DFT results

| Formula | Symmetry | Method | Result |
|---|---|---|---|
| Ti2ON | P63/mmc | r2SCAN | G 142 GPa; Young's modulus (Y) 360 GPa |
| Ta4RbCsO10F2 | I-4m2 | r2SCAN | E_form -3.12 eV per atom |